Computed values

## TiCoPo (space group F-43m, no. 216)
r²SCAN results
largest site-resolved magnetic moment: 0.74 μB
spontaneous magnetization: 0.00 T
abs((N_↑ − N_↓)/(N_↑ + N_↓)) at EF: 0.00 %
energy advantage of parallel spin alignment over the best alternative arrangement: -9 meV per magnetic atom

## Sc6B8NF (space group R3m, no. 160)
r²SCAN results
remark: the magnetic order is undecided
largest site-resolved magnetic moment: 0.18 μB
spontaneous magnetization: 0.02 T
abs((N_↑ − N_↓)/(N_↑ + N_↓)) at EF: 2 %
energy advantage of parallel spin alignment over the best alternative arrangement: -0.1 meV per magnetic atom

## TiMoTe4 (space group Pm, no. 6)
r2SCAN+D4 results
largest site-resolved magnetic moment: 0.87 μB
spontaneous magnetization: 0.00 T
abs((N_↑ − N_↓)/(N_↑ + N_↓)) at EF: 0.00 %
energy advantage of parallel spin alignment over the best alternative arrangement: -34 meV per magnetic atom

## Y4AlSi3 (space group I4/mcm, no. 140)
r²SCAN results
remark: the magnetic order is undecided
largest site-resolved magnetic moment: 0.04 μB
spontaneous magnetization: 0.04 T
abs((N_↑ − N_↓)/(N_↑ + N_↓)) at EF: 16 %

## MgNiPt2 (space group P4/mmm, no. 123)
r²SCAN results
largest site-resolved magnetic moment: 0.90 μB
spontaneous magnetization: 0.25 T
abs((N_↑ − N_↓)/(N_↑ + N_↓)) at EF: 46 %
energy advantage of parallel spin alignment over the best alternative arrangement: 35 meV per magnetic atom

## Ag8CdAl6TcF32 (space group P-1, no. 2)
r²SCAN results
remark: the magnetic order is undecided
largest site-resolved magnetic moment: 1.65 μB
spontaneous magnetization: 0.06 T
energy advantage of parallel spin alignment over the best alternative arrangement: 0.0 meV per magnetic atom

## K6Ir2O9 (space group Cm, no. 8)
r²SCAN results
largest site-resolved magnetic moment: 0.65 μB
spontaneous magnetization: 0.00 T
energy advantage of parallel spin alignment over the best alternative arrangement: -7 meV per magnetic atom

## FeMoN2 (space group P6_3/mmc, no. 194)
r²SCAN results
largest site-resolved magnetic moment: 3.35 μB
spontaneous magnetization: 0.00 T
abs((N_↑ − N_↓)/(N_↑ + N_↓)) at EF: 0.00 %
energy advantage of parallel spin alignment over the best alternative arrangement: -28 meV per magnetic atom